Computed values

formula & symmetry & system & theory & result \\
\hline
trigonal Cd$_4$SeTe$_3$ & P3m1, trigonal & +2% biaxial strain in the (0001) plane & PET-OMAD-S (machine-learned potential) & cell volume per atom 33 Å³ per atom \\
rhombohedral Mn$_3$Co$_3$Ga$_2$ & R$\bar{3}$m, rhombohedral & - & MACE-MPA-0 (machine-learned potential) & Voigt–Reuss–Hill shear modulus 48.68 GPa; E$_{VRH}$ 129.6 GPa; elastic modulus C$_{11}$ 248.9 GPa; elastic modulus C$_{12}$ 95.93 GPa; elastic modulus C$_{13}$ 54.68 GPa; elastic modulus C$_{33}$ 247.7 GPa \\